Simulation summary

Q: What does PBEsol on r2SCAN geometries give for La migration by the vacancy mechanism in Ir (Fm-3m) (on Ir's site, paired with a vacancy of Ir) (remark: the same calculation in r2SCAN missed its lab check on differences between solutes; may not be converged with the cell's size)?
A: The diffusion activation energy at the equilibrium vacancy concentration is 3.40 eV and the activation energy of diffusion at a fixed vacancy concentration is 1.56 eV.

Task: estimate the r2SCAN+rVV10 on rescaled r2SCAN geometries result for C trapped at a vacancy of Co in CoSi (P213) (C next to 2 Co and 4 Si, including the vacancy's formation, C taken from diamond, removed Co referred to the pure element) (remark: not checked against measurements).
Answer: energy of solution ΔE_sol (ZPE not included) 5.01 eV

Q: What does transition-state theory on RPBE//r2SCAN+rVV10 give for the etch step *TiF2 + *F → TiF3(g) (the Ti is an adatom, and takes F from the terrace) on (0001) surface of titanium carrying 0.8 F per nm² on the terrace (1.19 nm² cell) (remark: not checked against measurements; its electronic state is in doubt; r2SCAN+rVV10's magnetism here may be an artefact; the products lie above the transition state)?
A: The log10 of the rate constant of the barrier-crossing step at 25 °C, with k in s⁻¹ is 2.9, the log10 of the rate constant of the barrier-crossing step at 250 °C, with k in s⁻¹ is 7.3 and the log10 of the rate constant of the barrier-crossing step at 600 °C, with k in s⁻¹ is 9.6.

Task: estimate the r2SCAN with semicore states result for an O atom (bonded to 2 In and 1 Zn at 1.91 to 2.08 Å) in amorphous InGaZnO4 (a-InGaZnO4) (defect-free, quenched sample 3) (remark: such values missed their lab check; a learned potential made the glass).
Answer: nuclear quadrupole coupling constant C_Q of ¹⁷O 5.88 MHz